wurtzite-type Al<sub>0.83</sub>Sc<sub>0.17</sub>N containing O at 6.25% of anion sites and charge-balancing cation vacancies at 2.08% of cation sites, zero external stress, random alloy modelled by one Al<sub>39</sub>Sc<sub>8</sub>N<sub>45</sub>O<sub>3</sub> SQS, no domain walls by HSE (remark: not checked against measurements) -> piezoelectric constant e<sub>33</sub> 2.26 C/m2, piezoelectric constant e<sub>31</sub> -0.66 C/m2, piezoelectric constant e<sub>15</sub> -0.27 C/m2, e<sub>31</sub>,eff of a substrate-clamped thin film -1.71 C/m2
wurtzite AlN with Mg on 16.7% of the cation sites and Ta on 8.33% of the cation sites, (0001) film at -3% biaxial strain, one quasi-random Al36Mg8Ta4N48 cell, single domain by r²SCAN+rVV10 (remark: not checked against measurements) -> piezoelectric constant e<sub>33</sub> 1.14 C/m2, piezoelectric constant e<sub>31</sub> -0.72 C/m2, piezoelectric constant e<sub>15</sub> -0.50 C/m2, e<sub>31</sub>,eff of a substrate-clamped thin film -1.09 C/m2
polar orthorhombic (Pca21) ZrO2 with S on 3.12% of the anion sites, no applied stress, Zr<sub>32</sub>O<sub>62</sub>S<sub>2</sub> model cell, single-domain crystal, axis convention: 1 the longest axis, 3 parallel to P on the fluorite-referenced branch by LDA (remark: not checked against measurements) -> piezoelectric constant e<sub>33</sub> -1.84 C/m2, piezoelectric constant e<sub>31</sub> -1.05 C/m2, piezoelectric constant e<sub>32</sub> -1.69 C/m2, piezoelectric constant e<sub>15</sub> -0.18 C/m2, piezoelectric constant e<sub>24</sub> 0.72 C/m2
Cd-substituted polar orthorhombic HfO<sub>2</sub> with Cd on 9.38% of cation sites and 4.69% of the O sites vacant to compensate it, zero stress, single Hf<sub>29</sub>Cd<sub>3</sub>O<sub>61</sub> SQS, single domain, axis 1 ∥ long axis, axis 3 ∥ P (fluorite reference) by GGA-PBEsol (remark: not checked against measurements) -> piezoelectric constant e<sub>33</sub> -1.00 C/m2, piezoelectric constant e<sub>31</sub> -0.55 C/m2, piezoelectric constant e<sub>32</sub> -1.14 C/m2, piezoelectric constant e<sub>15</sub> 0.23 C/m2, piezoelectric constant e<sub>24</sub> 0.61 C/m2